HSE06+D3 predicts that Ag2TeI6 (space group R-3) has a theoretical band gap of 2.32 eV. HSE06 gives a Sn3Ge2Si(100) slab (space group I-4m2) (6.5 Å film, hydrogen-capped) an electron affinity of 3.22 eV. r2SCAN gives a V_Cu^× center (11-fold site) in Cu5AgP (space group P4/mmm) (28-atom cell) a mean outward shift of the defect site's first shell of neighbours of -0.011 Å and a largest shift of a host atom of 0.104 Å. r2SCAN predicts that a LaO2(100) slab (space group Immm) (11.1 Å film) has an ionization energy of 3.70 eV. r2SCAN predicts that a V_Ru^× center in Co3Ir3Ru (space group P6_3/m) (28-atom cell) has a density of states within about 0.4 eV of the Fermi level of 1.061 states/eV per atom, a spin polarisation near the Fermi level of -1.81 % and a largest spin moment on one atom of 2.021 μB. HSE06 predicts that a Zn2RuTi3(110) slab (space group P4/mmm) (10.9 Å film) has a theoretical band gap of 0.00 eV. HSE06 predicts that Cd6S5Se (space group C222) has a density of 4.855 g/cm³, a mean distance to the nearest neighbour of 2.558 Å, a lattice constant a of 5.929 Å, a lattice constant b of 17.78 Å, a lattice constant c of 5.929 Å and a mean distance from Cd to its 4 nearest neighbours of 2.567 Å. HSE06 predicts that a Si_C center in In2Y6C (space group Fm-3m) (1 in 4) has a density of states within about 0.4 eV of the Fermi level of 0.618 states/eV per atom. PBEsol gives the (100) surface of Ca6GaAl (space group I4/mmm) (13.1 Å film) a work function of 3.00 eV. mTASK gives CsIBrF (space group I4/mmm) a theoretical band gap of 2.89 eV. r2SCAN predicts that the (11-20) surface of SrIn2P2 (space group R-3m) (8.2 Å film) has a mean distance to the nearest neighbour of 2.621 Å, a distance between the film's outermost nuclei of 6.277 Å and a shortest distance between two atoms of 2.457 Å. rMS-RPBEl predicts that AlPd6La2 (space group P-3m1) has a theoretical band gap of 0.00 eV. r2SCAN predicts that a neutral Zn vacancy in Nb4AuZnC2 (space group P-6m2) (32-atom cell) has a density of states within about 0.4 eV of the Fermi level of 0.508 states/eV per atom. BEEF-vdW gives an In2IrBa(001) slab (space group Cmcm) (16.1 Å film) a density of states within about 0.2 eV of the Fermi level of 0.559 states/eV per atom. HSE06 predicts that a neutral In-on-Ag antisite (site 2 of 5) in Ag14InSn (space group P4/mmm) (32-atom cell, from the pure elements) (remark: doubtful: it includes the strain energy of another functional's geometry) has a formation energy of -0.19 eV. PET-OMAD-S+D3(BJ) (machine-learned potential) gives ZnSbI (space group Cmcm) a shear modulus (Hill average) of 14.91 GPa, a Young's modulus (Hill average) of 38.05 GPa and a Poisson's ratio (Hill average) of 0.276. HSE06 predicts that Al12Ga9In3Ge2As22 (space group P1) (close pair) (remark: doubtful: it includes the strain energy of another functional's geometry) has an interaction energy of the pair (negative for attraction) of -0.823 eV. PBEsol+D3(BJ) predicts that a nanosheet of Sn3S4Se2 has an ionization energy of 6.23 eV. LDA gives a film with its surfaces parallel to the (10-10) planes of cadmium(II) selenide (about 11 Å thick, with S for the outermost Se) an electron affinity of 4.84 eV. HSE06 predicts that a La4CaN4(001) slab (space group I4/m) (5.3 Å film) (remark: doubtful: it includes the strain energy of another functional's geometry) has a surface energy of 0.33 J/m². r2SCAN gives Au substituting for Pt in Y2PtSi3 (space group P6/mmm) (1 in 4) a density of states within about 0.4 eV of the Fermi level of 0.308 states/eV per atom. LDA+U predicts that a (0001) film of Ba (about 14 Å thick, with Sr for the outermost Ba) has a work function of 2.45 eV. HSE06 gives an AuCsClF2(010) slab (space group C2/m) (9.8 Å film) a theoretical smallest direct gap of 2.793 eV. B1WC gives an O_i^× center in Sr2BaO (space group Fd-3m) (32-atom cell) (remark: doubtful: a hybrid seldom loses a moment, so this one has probably kept a false state from its start) a theoretical widest gap near the Fermi level of 0.421 eV, a theoretical gap between filled and empty levels of 0.421 eV, a net spin moment of the cell of 0.000 μB and a largest spin moment on one atom of 0.051 μB.